Calculated properties

Compound & Space group & System & Method & Remark & Result \\
\hline
GaAs (gallium monoarsenide) & - & gallium-site vacancy paired with tin replacing gallium, charge 0, spin 1, about Cs symmetry, nucleus: Ga with 4 As at 2.44 to 2.47 Å, 4.58 Å from the atom with the most spin, mean of 2 alike & r2SCAN on HSE06 geometries & probably depends on the cell's size & integrated spin magnetization in the atom's Voronoi volume 0.007 electrons \\
t-phase ZrO2 (P42/nmc) with 12.5% Sc (cation-site basis) and 3.12% compensating O vacancies (O-site basis) & - & coherent with the (111) plane of the polar phase at 0% biaxial strain, in its own most stable orientation, one SQS supercell (Zr28Sc4O62) & LDA & not checked against measurements & average high-frequency dielectric constant ε∞ 5.49 \\
4H-SiC & P63mc & C on Si's site next to F on C's site, on the hexagonal site of Si and the quasi-cubic site of C, net spin 0 μB at charge +3 and 1 μB at charge +2, in a metastable form at charge +3 & HSE & - & total mass-weighted distortion ΔQ (+3/+2) 0.61 amu^½ Å; largest single-atom relaxation between charge states +3 and +2 0.06 Å \\
a-In–Ga–Zn–O with cation ratio In:Ga:Zn = 1:1:4 & - & O atom (neighbours Zn at 1.88 Å (which has 4 O), Zn at 2.01 Å (4 O), In at 2.17 Å (4 O), In at 2.38 Å (4 O); 2.62 Å from the defect) at an O vacancy holding one H (charge -1; as H on metal; the missing O was bonded to 1 In, 1 Ga and 2 Zn; nearest metals Ga at 1.9 Å, Zn at 2.1 Å, In at 2.4 Å, Zn at 2.6 Å and In at 3.3 Å) & HSE06 ΔSCF on r2SCAN geometries & not checked against measurements; a learned potential made the glass; it may ionize in a larger cell; metals trap two of the electrons, and in HSE06 such forms are almost never as stable as charge +1; without the cell's charged background, about 0.2 eV higher per unit of positive charge & EB(O 1s) − ⟨EB(O 1s, defect-free film)⟩ -0.68 eV \\
2H-MoS2 (P63/mmc) with V on 3.12% of the Mo sites (5.8×10²⁰ cm⁻³) & - & bulk layered crystal, periodic array of neutral dopants, at the undoped r2SCAN+rVV10 lattice, no spin-orbit coupling & TASK on r2SCAN+rVV10 geometries & not checked against measurements & zone-folding-corrected Fermi velocity ratio vF(doped)/vF(undoped band) 0.98; spectral weight of the band crossing EF after unfolding 83 %; fraction of the band's weight on vanadium at the Fermi surface 8.8 %; Fermi-surface band character from the original atom on the dopant site, before substitution 2.1 % \\
V2AlC (vanadium aluminium carbide) & P63/mmc & V_Al–B complex, B coordination: 6 V + 6 Al, vacancy E_f included, reference states: α-B (rhombohedral) and pure Al & r²SCAN & not checked against measurements & solution energy without ZPE correction 2.24 eV \\
initially bare Au(111), after adsorbing 1.1 O per nm² & - & removal of one surface atom as AuO(g), 0.87 nm² cell & r2SCAN+rVV10 & not checked against measurements; an upper bound & energy of removal at the most favourable site found, using surface ligands where any are needed 5.02 eV \\
clean (010) facet of β-Ga2O3 & - & ligand transfer O* + BF3 → O-BF2* + F*, which hands F to a top Ga atom (originally bonded to 3 O), 1.37 nm² supercell & r2SCAN+rVV10 & the surface is metastable, as it has a lower form & bond distance of the new F–Ga bond in the final state 1.74 Å; bond distance of the new B–O bond in the final state 1.45 Å \\
2-atom magnesium nucleus on the clean GaN(10-10) surface & - & putative global minimum, unreacted with the surface & rev-vdW-DF2 & the same calculation in r2SCAN+rVV10 missed its lab check & energy per atom relative to the bulk metal -0.14 eV; mean adsorption energy per atom relative to free atoms (positive = exothermic) 1.52 eV \\
Ru(acac)2(CO)2 adsorbed on Al-terminated RuAl(100) precovered with 2.5 CH3 per nm² & - & 1.61 nm² cell, acac: acetylacetonate & rev-vdW-DF2 & - & net adsorbate charge (Bader partitioning of the electron density) -3.35 e; work function change upon adsorption, ΔΦ 0.18 eV; highest-frequency harmonic mode of the adsorbate 3079 cm^-1 \\
wurtzite ZnO & P63mc & Al on Zn's site next to Mg on Zn's site, charge +1, Cs symmetry, local vibrational mode: the 5th highest of 9, in a phonon gap & r²SCAN & - & fractional contribution to the kinetic energy of the mode from one oxygen atom located 1.96 Å from the defect magnesium 0.03; vibration angle of the defect's Mg atom with respect to the c-axis 47 deg \\
ScAl & Pm-3m & silver diffusion by exchange with a vacancy, substituting for Al, as a complex with a vacant Al site & optB86b-vdW on r2SCAN geometries & not checked against measurements; the whole cell distorts, so it may depend on the cell's size; an upper bound; activation energies built on it missed their lab check & activation energy for migration in three dimensions 2.45 eV; energy of the highest solute–vacancy exchange transition state above the lowest-energy solute–vacancy pair 2.18 eV \\